First-principles data

Ag₂AuSn [I4̄m2, #119] was studied in DFT (PBEsol), where its θ_D from the mean sound velocity equals 169.1 K.
KScSeTe [R3m, #160] was studied in DFT (PBEsol), where its θ_D from the mean sound velocity equals 253.9 K.
AtBaBiSr [R3m, #160] was studied in DFT (PBEsol), where its θ_D from the mean sound velocity equals 131.7 K.
Within MACE-MPA-0 (machine-learned potential), Al₂LaNdO₂Se₄ [Cm, #8] is found to have a θ_D from the mean sound velocity of 329.8 K.
SSb₃Sc₄ [Cmmm, #65] was studied in hybrid DFT (HSE06), where its θ_D from the mean sound velocity equals 351.4 K.
Within hybrid DFT (HSE06), InAl2P3 [Cc] is found to have a θ_D from the mean sound velocity of 440.5 K.
Within DFT (PBEsol), Pd₆SnSr₂ [C2/m, #12] is found to have a θ_D from the mean sound velocity of 246.5 K.
Within MACE-MPA-0 (machine-learned potential), Pt3Ir2Co [Cmmm] is found to have a θ_D from the mean sound velocity of 340.6 K.
Ca₂Sc₃Se₆ [C2/m, #12] was studied in DFT (PBEsol), where its θ_D from the mean sound velocity equals 332.2 K.
MoN₄V₃ [P6̄m2, #187] was studied in PET-OMAD-S (machine-learned potential), where its θ_D from the mean sound velocity equals 915.6 K.
Pt₅Ru [Amm2, #38] was studied in SevenNet-0 (machine-learned potential), where its θ_D from the mean sound velocity equals 202.2 K.
PtY₆Zn₅ [Cmmm, #65] was studied in DFT (PBEsol), where its θ_D from the mean sound velocity equals 273.9 K.
Within EAM (force field), AlPd₂Pt [P4/mmm, #123] is found to have a θ_D from the mean sound velocity of 289.1 K.
Br₂ClI₃Rb₂W [Cm, #8] was studied in PET-MAD-S 1.6 (machine-learned potential), where its θ_D from the mean sound velocity equals 118.2 K.
Ir₆NbTi₅ [Immm, #71] was studied in DFT (PBEsol), where its θ_D from the mean sound velocity equals 367.0 K.
Nb2W6Mo3 [C2/m] was studied in DFT (PBEsol), where its θ_D from the mean sound velocity equals 390.7 K.